Task: estimate the B3LYP-D4/C-PCM result for the first intermediate in the aqueous cleavage of the Si-N bond of Si(SiH3)2(NH2)-NHSiH3 (a cluster model of silicon-rich nitride) by HF (3 further explicit waters, etchant at 1 mol/L, associative path; at this point: adduct).
Answer: interatomic distance r(Si-N) for the bond to the departing group 1.758 Å, internuclear separation R(Si–F) of the new bond 1.766 Å and new bond–leaving group bond angle 90 degrees

Q: What does HSE06 ΔSCF give for a C atom (bonded to 3 Si at 1.77 to 1.78 Å; 2.1 Å from the defect's centre; 5.1 Å into the 4H-SiC from the interface) at a Si vacancy (charge -3; spin moment 1 μB; 6.8 Å into the 4H-SiC from the interface) in a stack of SiO₂/4H-SiC(112̄0) (remark: atoms' shifts narrowly missed their lab check; one small model of the interface; the mean of any spin-split line)?
A: The C 1s core-level shift relative to the mean binding energy inside defect-free 4H-SiC is -3.14 eV.

Q: What does r2SCAN+rVV10 give for O adsorbed on clean GaAs(110), coverage 4.4 nm⁻² (surface unit cell of 1.35 nm²) (remark: a rebuilt layer, which a real surface needn't reach; this method missed its lab check on level shifts)?
A: The valence band maximum of the slab's upper half relative to vacuum is -5.27 eV and the conduction band minimum of the slab's upper half relative to vacuum is -3.86 eV.

Task: estimate the r2SCAN+rVV10 result for the etch step Br2(g) → Br (on a further Ge) + Br (on the site's neighbour Ge and the site's own Ge), with the surface's Ge-Ge (the named bond) parted (the first reaction of Br2 near the Ge-Ge back bond of (*Ge)2(*GeBr)GeBr) on Ge(100)-(2×1), with one Br on each dimer atom (1.28 nm² cell).
Answer: ZPE(TS) − ZPE(adsorbed reactant) -0.01 eV, zero-point correction to the barrier measured from the separated reactants 0.00 eV, vibrational zero-point correction to ΔE_ads of the unreacted molecule 0.01 eV and zero-point energy correction to the reaction energy relative to the separated reactants 0.02 eV

Task: estimate the DFT-r2SCAN result for a Ga atom (bonded to 4 O; 3.83 Å from the defect) at an O vacancy with one H 2.4 Å away (charge -1; as H on metal; the missing O was bonded to 3 Ga; the metals nearest to the vacant site are Ga at 1.5 Å, Ga at 1.7 Å, Ga at 2.1 Å, Ga at 3.1 Å and Zn at 3.4 Å) in amorphous Ga-Zn oxide (Ga:Zn = 5:1) (remark: not checked against measurements; a learned potential made the glass; metals trap two of the electrons; without the cell's charged background, about 0.2 eV higher per unit of positive charge; with the core hole its sign may differ).
Answer: Ga 1s XPS binding energy shift (initial-state approximation) referenced to the mean of all Ga sites in the defect-free film -0.05 eV and Ga 1s binding energy shift without final-state effects, relative to the same atom in the absence of the defect -0.03 eV

Task: estimate the DFT-PBEsol result for interstitial Sb in zinc-blende GaP (F-43m) (in the lowest form on its migration path) (remark: a rival form or path lies close; not checked against measurements).
Answer: V_rel (q = +1, E_F = VBM) 35.2 Å3 and relaxation volume at charge +1, Fermi level at the bottom of the conduction band 31.8 Å3

Task: estimate the B3LYP-D4/C-PCM result for TS1 for Si–N bond cleavage in SiF₃–NHSi(NH₂)₃ (silicon nitride cluster model) by OH⁻ in water (3 further explicit waters, etchant at 1 mol/L, associative path; at this point: Si-O forms and H transfer).
Answer: interatomic distance r(Si-N) for the bond to the departing group 1.666 Å, magnitude of the imaginary frequency ν‡ 52 cm-1, Si···O distance for the bond being formed 2.766 Å and entering group–reaction centre–leaving group angle 80 degrees

Q: What does DFT-PBEsol give for a single Co adatom on one layer of pseudomorphic Ni on Cu(111) (remark: the added element's arrangement is assumed)?
A: The d_min(adatom–Ni) at the lowest-energy adsorption site is 2.19 Å, the h_ad at the global-minimum site (zero at the clean surface's outermost atom) is 1.53 Å, the Bader partial charge at the energetically preferred site is 0.20 e, the abs(μ_spin) on the adatom (Hirshfeld, lowest site) is 2.18 μB and the hcp-hollow energy minus fcc-hollow energy is -0.083 eV.

Q: What does optB88-vdW//rev-vdW-DF2 give for (CH₃)₃CNH₂(ads) → CH₃C(CH₂)(CH₃)NH₂(ads) + H(ads) on Ru(0001) at a PF₃ precoverage of 2.9 nm⁻² (1.02 nm² surface supercell) (remark: the same calculation in rev-vdW-DF2 missed its lab check on clean surfaces' barriers; any barrier to entering the layer is left out)?
A: The apparent activation barrier, referenced to the gas-phase reactant is -0.96 eV.

Task: estimate the r2SCAN-D4//ωB97X-D3(BJ) result for the insertion reaction GaF₃ + GeH₂ → Ga(GeH₂F)F₂ in the gas phase.
Answer: molar reaction enthalpy Δ_rH at T = 298 K -206.4 kJ/mol

Task: estimate the PBEsol ΔSCF on r2SCAN+rVV10 geometries result for an S atom (in C6H17HfN2S; bonded to H and Hf; accepting an H bond from O) of the adsorbed product of the step O-Hf(NEtMe)3* + H2S → O-Hf(NEtMe)2(SH)* + HNEtMe (earlier: Hf(NEtMe)4 binds at O-H and loses NEtMe as HNEtMe) on α-cristobalite SiO2(101) with 4.9 single silanols per nm² (coverage 0.61 per nm²) (remark: its lab check passed, but had no case like this; the product may have lower forms).
Answer: binding energy E_b of the sulfur 2p3/2 level with respect to the vacuum level of the surface without adsorbates (calibrated to one measured line) 167.53 eV

Task: estimate the ωB97M-V//r2SCAN+rVV10 result for the reaction OH* + H2S → SH* + H2O (surface group's replacement) on hydroxylated wz-ZnO(0001) with 5.6 bridging OH per nm² (surface cell area 1.08 nm²) (remark: not checked against measurements; a barrierless path may exist; a higher saddle may lie on the way; the polar slab has an unscreened field; the product isn't quite the equation's; the saddle covers only a later part of the step).
Answer: activation barrier from the start of the path 0.41 eV and transition state energy with respect to the isolated reactants -1.29 eV

Task: estimate the DD-PBE0 on HSE06 geometries result for the point defect Zn_Si in 3C-silicon carbide (F4̄3m) (3C polytype, charge -1, spin 1/2, about C3v symmetry, nucleus: C with 4 Si at 1.87 to 1.90 Å, 6.35 Å from the atom with the most spin, mean of 3 alike).
Answer: isotropic ¹³C hyperfine coupling constant 3.67 MHz, dipolar ¹³C hyperfine coupling constant T (A∥ = a_iso + 2T) 1.36 MHz and ∫(ρ↑ − ρ↓) dV over the atom's Voronoi cell 0.012 electrons

Q: What does HSE06 ΔSCF on r2SCAN+rVV10 geometries give for an N atom (bonded to 2 C and Si, and to Cu of the surface) of intact adsorbed SiMe3(NMe2) on bare Cu2O(111) (coverage 0.81 per nm²) (remark: not checked against measurements; another termination may be more stable; the surface is metastable, as it has a lower form)?
A: The N 1s core-level shift relative to N bonded to 2 C and one Si in gas-phase SiMe3(NMe2) is 1.18 eV.

Task: estimate the PBEsol with a finer k-mesh on r2SCAN+rVV10 geometries result for a wurtzite Al₀.₆₇Sc₀.₃₃N(0001) film sandwiched between Ti-terminated TiN(111) electrodes under short-circuit conditions (8 cation planes thick, ordered alloy with zigzag chains of the rarer cation, rock-salt TiN strained to fit the film, abrupt single-domain model, polarized from bottom to top, with one added N atom in the layer of cation plane 5 from the bottom, one per 55 Å², neutral cell) (remark: not checked against measurements; the electrode is strained by up to 5.6%).
Answer: E_f of the added N vs. N₂ at 0 K (uncorrected) 2.33 eV

Q: What does DFT-PBEsol give for the band of the bend of SiH bonded to three Si (2 modes per cell) beside the reacting site before the step SbH3(g) → SbH2* + H* (at two bonded surface atoms (bare Si and bare Si)) on Si(110) covered with hydrogen except at the reacting site (1.3 nm² supercell) (remark: not checked against measurements; rough, from few k-points)?
A: The infrared intensity per cell, sum of the two in-plane polarizations is 550 km/mol.